HISS gives a nearest-neighbor Al(Ga)–V(Ga) pair in GaN (total magnetization (μB): 3 for q = 0, 2 for q = -1) (remark: the spin is unsure; such barriers missed their lab check, and real ones can be far lower) a Marcus activation energy for electron capture by the defect in charge state 0 of 0.83 eV and a Marcus activation energy for hole capture by the defect in charge state -1 of 0.44 eV.
HISS predicts that Al on Si's site next to Si on N's site in β-Si3N4 (P63/m) (on the N site with 3 Si neighbours at a mean 1.73 Å, net spin 0 μB at charge 0 and 1 μB at charge -1, in a metastable form at charge -1) (remark: one charge is never the lowest (negative U); the pair isn't bound at some charges; other motions may carry the capture; such barriers missed their lab check, and real ones can be far lower) has a Marcus activation energy for hole capture by the defect in charge state -1 of 2.08 eV.
HISS gives an As(O) center in monoclinic ZrO2 (P2_1/c) (O site, CN = 3 (Zr), d_avg = 2.09 Å, M = 1 μB (q = +2), 0 μB (q = +1)) (remark: it has rearranged away from the named sites; one charge is never the lowest (negative U); other motions may carry the capture; the host also self-traps holes; such barriers missed their lab check, and real ones can be far lower) a Marcus activation energy for hole capture by the defect in charge state +1 of 1.16 eV.
HSE06 gives a nearest-neighbor Bi(Si)–Se(Si) pair in Si (total magnetization (μB): 0 for q = +1, 1 for q = 0) (remark: it has rearranged away from the named sites; such barriers missed their lab check, and real ones can be far lower) a Marcus activation energy for electron capture by the defect in charge state +1 of 0.04 eV.
DD-r2SCAN gives S on O's site next to interstitial H in monoclinic HfO2 (P21/c) (on the O site with 3 Hf neighbours at a mean 2.08 Å, net spin 0 μB at charge +3 and 1 μB at charge +2) (remark: it has rearranged away from the named sites; a lower electronic state was found; one charge is never the lowest (negative U); such barriers missed their lab check, and real ones can be far lower) a Marcus activation energy for electron capture by the defect in charge state +3 of 0.21 eV.
DD-r2SCAN predicts that a nearest-neighbor Te(As)–V(As) pair in GaAs (total magnetization (μB): 0 for q = +2, 1 for q = +1) (remark: one charge is never the lowest (negative U); one vibration describes it poorly; such barriers missed their lab check, and real ones can be far lower) has a Marcus activation energy for electron capture by the defect in charge state +2 of 0.04 eV, a ΔEb for hole capture, q = +1 (classical, from potential energy curves along the configuration coordinate) of 0.03 eV and a Marcus activation energy for hole capture by the defect in charge state +1 of 0.01 eV.
DD-r2SCAN gives a nearest-neighbor N(O)–V(O) pair in beta-Ga2O3 (C2/m) (4-fold Ga-coordinated O site (mean distance 2.01 Å) and 3-fold Ga-coordinated O site (mean distance 1.87 Å), total magnetic moment 0 μB for q = +3 and 1 μB for q = +2) (remark: a lower electronic state was found; the pair isn't bound at some charges; the host also self-traps holes; from an extrapolated curve; such barriers missed their lab check, and real ones can be far lower) a Marcus activation energy for hole capture by the defect in charge state +2 of 0.28 eV.
HISS predicts that a nearest-neighbor C(Si)–V(Si) pair in 4H-SiC (Si(h) and Si(k) sites, total magnetization 3 μ_B (q = -1) and 2 μ_B (q = -2)) (remark: the spin is unsure; such barriers missed their lab check, and real ones can be far lower) has a Marcus activation energy for electron capture by the defect in charge state -1 of 0.19 eV.
HISS gives N on O's site next to interstitial F in alpha-quartz SiO2 (P3221) (net spin 1 μB at charge -1 and 0 μB at charge -2) (remark: it has rearranged away from the named sites; the pair isn't bound at some charges; other motions may carry the capture; one vibration describes it poorly; such barriers missed their lab check, and real ones can be far lower) a Marcus activation energy for hole capture by the defect in charge state -2 of 1.43 eV.
HISS gives a V(Ti) center in anatase TiO2 (I4_1/amd) (M_tot = 2 μ_B at q = 0, M_tot = 1 μ_B at q = -1, metastable state at q = 0) (remark: one charge is never the lowest (negative U); one vibration describes it poorly; the carrier changes its orbital on the way; the host also self-traps holes; such barriers missed their lab check, and real ones can be far lower) a Marcus activation energy for hole capture by the defect in charge state -1 of 0.01 eV.
HSE06 predicts that a Nb(Al) center in α-Al2O3 (total magnetization (μB): 0 for q = +2, 1 for q = +1) (remark: such barriers missed their lab check, and real ones can be far lower) has a Marcus activation energy for electron capture by the defect in charge state +2 of 2.23 eV, a ΔEb for hole capture, q = +1 (classical, from potential energy curves along the configuration coordinate) of 1.32 eV and a Marcus activation energy for hole capture by the defect in charge state +1 of 1.12 eV.